Simulation summary

Calculations on Fd-3m C(100) on Pbca HfO2(001) with r²SCAN+rVV10 yield a separation work of 2.52 J m-2, a minimum atom–atom distance between film and substrate of 1.41 Å and an interface dipole (ID) of 1.07 eV. Calculations on R-3c AlF3(01-12) on Pnma SrCaSn(100) with r²SCAN+rVV10 yield a separation work of 0.63 J m-2, a minimum atom–atom distance between film and substrate of 2.23 Å and an interface dipole (ID) of 1.61 eV. Calculations on Hf2Si(211) on a CaIn2P2(0001) substrate with r²SCAN+rVV10 (remark: this method failed a lab check: work of separation) yield a separation work of 2.25 J m-2. Calculations on Pt(001) on a Ta2O5(100) substrate with r²SCAN+rVV10 (remark: this method failed a lab check: a work of adhesion's change between two substrates) yield an ideal work of separation (W_sep) of 1.18 J m-2, an adhesion work (no more than twice the surface energy of the metal) of 1.18 J m-2 and a contact angle of 122 degrees. With r²SCAN+rVV10, we obtain for Fm-3m Ca(100) on Pm-3m CsPbBr3(100) (remark: this method failed a lab check: work of separation) a separation work of 2.48 J m-2. With r²SCAN+rVV10, we obtain for WS2(0001) on an AlInAs2(112) [zincblende (110)] substrate a separation work of 0.24 J m-2, a minimum atom–atom distance between film and substrate of 3.18 Å and an interface dipole (ID) of 0.03 eV. Calculations on Pt3Sn(111) on a CaMoO4(112) substrate with r²SCAN+rVV10 (remark: this method failed a lab check: a work of adhesion's change between two substrates) yield an ideal work of separation (W_sep) of 0.63 J m-2, an adhesion work (no more than twice the surface energy of the metal) of 0.63 J m-2 and a contact angle of 129 degrees. Calculations on cubic CdSe(110) on a Cu2SnS3(010) substrate with r²SCAN+rVV10 yield a separation work of 0.54 J m-2, a minimum atom–atom distance between film and substrate of 2.33 Å and an interface dipole (ID) of -0.06 eV. With r²SCAN+rVV10, we obtain for P6/mmm YCu5(0001) on F-43m ZnTe(110) (remark: this method failed a lab check: work of separation) a separation work of 1.40 J m-2. Calculations on K2PtCl4(111) on an AgScO2(01-12) substrate with r²SCAN+rVV10 yield a separation work of 0.49 J m-2, a minimum atom–atom distance between film and substrate of 2.70 Å and an interface dipole (ID) of -0.04 eV. Calculations on Co(0001) on a Li2O(110) substrate with r²SCAN+rVV10 (remark: this method failed a lab check: a work of adhesion's change between two substrates) yield an ideal work of separation (W_sep) of 1.21 J m-2, an adhesion work (no more than twice the surface energy of the metal) of 1.21 J m-2 and a contact angle of 122 degrees. Calculations on cubic GeTe(110) on an AlF3(10-14) substrate with r²SCAN+rVV10 yield a separation work of 0.32 J m-2, a minimum atom–atom distance between film and substrate of 2.57 Å and an interface dipole (ID) of -1.66 eV.